the gas-phase protolysis ZrCl4 + HI → ZrCl3I + HCl | PBE0-D3(BJ)//ωB97X-D3(BJ) (remark: the same calculation in ωB97M-V missed its lab check on activation energies) | enthalpic barrier at 298 K from infinitely separated reactants along the singlet reaction path 19.9 kJ/mol
β-Si3N4(0001) with 6.0 OH and 6.0 NH per nm², Hf atom (bonded to 4 Cl, and to O of the surface) of intact adsorbed HfCl4, coverage 0.67 per nm² | PBEsol ΔSCF on r2SCAN+rVV10 geometries (remark: its lab check passed, but had no case like this; the surface is metastable, as it has a lower form; its calibration, in a metal, may not carry over; a bond of the surface opens; less sure for a transition metal in a compound) | Hf 4f7/2 core ionization energy (relative to the vacuum level of the surface with no adsorbate, calibrated using one experimental peak) 22.48 eV
uptake of one C₂H₄O₃ molecule by [WO₂(OH)₂(H₂O)₂](aq) to produce [WO(C₂H₂O₃)(OH)₂(H₂O)](aq) with loss of 2 H₂O, ligand, in any protonation state: glycolate | r2SCAN-D4/SMD//B3LYP-D4 with 12 explicit outer waters (remark: not checked against measurements, and ωB97M-V/SMD's mean absolute error on binding constants is 1.8 log units) | decimal logarithm of the equilibrium constant K at 25 °C 7.2
amorphous In-Zn mixed oxide with a molar In-to-Zn ratio of 5:1, O atom (bonded to 3 In; 3.67 Å from the defect) at an O vacancy (charge 0; the missing O was bonded to 4 In; nearest metals In at 2.1 Å, In at 2.2 Å, In at 2.6 Å, In at 2.7 Å and Zn at 3.3 Å) | LAK on r2SCAN geometries (remark: such values missed their lab check; a learned potential made the glass; the structure isn't a minimum in HSE06) | nuclear quadrupole coupling constant C_Q of ¹⁷O 5.12 MHz
AlF₃ on Al/Ni-terminated NiAl(110) | r2SCAN+rVV10//rev-vdW-DF2 (remark: the same calculation in rev-vdW-DF2 missed its lab check on binding energies) | harmonic Gibbs free energy of adsorption at 10 Pa and 200 °C -0.92 eV | harmonic Gibbs free energy of adsorption at 10 Pa and 300 °C -0.67 eV | harmonic Gibbs free energy of adsorption at 10 Pa and 400 °C -0.42 eV
amorphous SiO₂ (4.1 OH/nm²), etch step (*O)2Si(OH)2 + HCl(g) → (*O)2SiCl(OH) + H2O(g) (HCl replacing OH), at one SiO₄ unit with initial-state Si–O distances of 1.60, 1.63, 1.64 and 1.64 Å, lateral cell area 1.45 nm² | ωB97M-V//r2SCAN+rVV10 with a CCSD(T) cluster correction (remark: not checked against measurements; one patch of a glass that a learned potential made; one site of one small amorphous model; the surface is metastable, as it has a lower form) | adsorption energy before reaction (negative if bound) -0.29 eV | reaction energy at infinite separation of both reactants and products 0.33 eV | reaction energy before product desorption, relative to the separated reactants 0.23 eV | energy change on desorption of the gaseous product 0.09 eV
pair of neutral K and Fe atoms in vacuum, lowest-energy electronic solution found, vs. two non-interacting atoms | scalar-relativistic MP2 (remark: not checked against measurements) | two-body interaction energy at 0.2 Å separation 9372.0 eV | two-body interaction energy at 0.25 Å separation 5849.2 eV | two-body interaction energy at 0.3 Å separation 3797.7 eV | two-body interaction energy at 0.35 Å separation 2543.3 eV | two-body interaction energy at 0.4 Å separation 1768.0 eV | two-body interaction energy at 0.45 Å separation 1276.5 eV
polar o-Hf₀.₅Zr₀.₅O₂ with 18.8% of the cations replaced by Dy and 4.69% of the O sites left vacant as compensation, no applied stress, one SQS realization with cell contents Hf₁₃Zr₁₃Dy₆O₆₁ | PBEsol (remark: not checked against measurements; the polar phase is strongly distorted; a more distorted form of the stress-free polar phase is lower) | unit-cell parameter a 5.231 Å | b-axis lattice parameter 5.123 Å | c-axis lattice parameter 5.130 Å
Si(100)-(2×1) with one H on each dimer atom and adsorbed WCl₅, undissociated, 0.85 molecules/nm² | RPBE-D3//r2SCAN+rVV10 (remark: not checked against measurements) | binding energy to the surface (negative if bound) -0.77 eV
DB_Ge (Ge2O back-bond configuration) with added F near the GeO₂/Ge(001) interface, 0.8 Å from interface 1 on the Ge side | HSE06 (remark: one site in one model) | integrated spin density in charge state 0 0.00 μB | d_min of the F atom (bond to Ge, q = 0) 1.734 Å | IAO charge of the F atom, charge state 0 -0.51 e
clean TiN(100) surface, surface Ti atom (bonded to 5 N, and to Cl of the adsorbate; 0.1 Å below the adsorbate-free surface's top heavy atom; one of 3 alike) beside intact adsorbed AlCl3, surface coverage 0.86 nm⁻² | r2SCAN+rVV10 | shortest Ti–N bond 2.04 Å | Ti-N bond length (max) 2.22 Å | Ti–Cl bond length to the adsorbate 2.87 Å
gas-phase dissociative electron attachment e⁻ + Mo(O)Et → MoEt + O⁻ | ωB97M-V//ωB97X-D3(BJ) (remark: not checked against measurements) | reaction threshold energy from thermochemistry at 0 K 4.57 eV